When the reactant complex of the gas-phase oxidative addition Cu(acac) + NH3 → CuH(acac)(NH2) (singlet; acac: acetylacetonate) is calculated with r²SCAN-D4//ωB97X-D3(BJ) (remark: not checked against measurements), the enthalpy at 298 K relative to the separated reactants is -123.0 kJ/mol.

When the complex between the products Si(OCH₂)(OCH₃)₃ and HF of the gas-phase Si(OCH₃)₄ + F abstraction reaction (multiplicity = 2) is calculated with ωB97M-V//ωB97X-D3(BJ) (remark: not checked against measurements), the enthalpy at 298 K relative to the separated reactants is -191.3 kJ/mol.

When the encounter complex of RhCl₃ and CH₃C(O)OH in the gas-phase protolysis yielding Rh(CH₃C(O)O)Cl₂ and HCl (spin-zero state) is calculated with PW6B95-D3(BJ)//ωB97X-D3(BJ) (remark: not checked against measurements; a ground state's spin is unsure), the enthalpy at 298 K relative to the separated reactants is -114.1 kJ/mol.

We ran r²SCAN-D4//ωB97X-D3(BJ) on the SnCl₂·(CH₃)₂NNH₂ reactant complex preceding gas-phase protolysis to Sn(CH₃N(CH₃)NH)Cl + HCl (spin-zero state) (remark: not checked against measurements) and found that its enthalpy at 298 K relative to the separated reactants is -118.1 kJ/mol.

We ran r²SCAN-D4//ωB97X-D3(BJ) on the reactant-side complex (gas-phase ligand exchange, SnH(CH₃)₃ + BH₃ → SnH₂(CH₃)₂ + BH₂CH₃) (spin-zero state) (remark: not checked against measurements) and found that its enthalpy at 298 K relative to the separated reactants is -92.4 kJ/mol.

When an intermediate of the gas-phase ligand exchange Co(acac)2 + AlH(CH3)2 → CoH(acac) + Al(acac)(CH3)2 (quartet, with both the old and the new bonds; acac: acetylacetonate) is calculated with PW6B95-D3(BJ)//ωB97X-D3(BJ) (remark: not checked against measurements), the enthalpy at 298 K relative to the separated reactants is -135.2 kJ/mol.

We ran r²SCAN-D4//ωB97X-D3(BJ) on the product complex of the gas-phase protolysis TaCp(CO)4 + PH3 → Ta(PH2)(CO)4 + CpH (singlet) (remark: not checked against measurements) and found that its enthalpy at 298 K relative to the separated reactants is 89.6 kJ/mol.

We ran PBE0-D3(BJ)//ωB97X-D3(BJ) on an intermediate of the gas-phase ligand exchange Ta(N(CH3)2)5 + SiH2Cl2 → Ta(N(CH3)2)4Cl + SiH2ClN(CH3)2 (singlet spin state, old bonds retained alongside the new) (remark: not checked against measurements) and found that its enthalpy at 298 K relative to the separated reactants is -18.9 kJ/mol.

We ran r²SCAN-D4//ωB97X-D3(BJ) on the product complex of the gas-phase abstraction Pt(CH3)2(cod) + O → Pt(CH2)(CH3)(cod) + OH (triplet; cod: 1,5-cyclooctadiene) (remark: not checked against measurements) and found that its enthalpy at 298 K relative to the separated reactants is -132.5 kJ/mol.

We ran r²SCAN-D4//ωB97X-D3(BJ) on the product complex of the gas-phase ligand exchange GeH4 + Al(N(CH3)2)3 → GeH3N(CH3)2 + AlH(N(CH3)2)2 (spin-zero state) (remark: not checked against measurements) and found that its enthalpy at 298 K relative to the separated reactants is -22.6 kJ/mol.

We ran PBE0-D3(BJ)//ωB97X-D3(BJ) on the reactant-side complex (gas-phase ligand exchange, TiH₂F₂ + AlH₃ → TiH₃F + AlH₂F) (spin-zero state) (remark: not checked against measurements) and found that its enthalpy at 298 K relative to the separated reactants is -157.2 kJ/mol.

We ran r²SCAN-D4//ωB97X-D3(BJ) on the product complex of the gas-phase ligand exchange Ti(N(CH3)2)3Cp + AlCl3 → Ti(N(CH3)2)3Cl + AlCpCl2 (spin-zero state) (remark: not checked against measurements) and found that its enthalpy at 298 K relative to the separated reactants is -59.5 kJ/mol.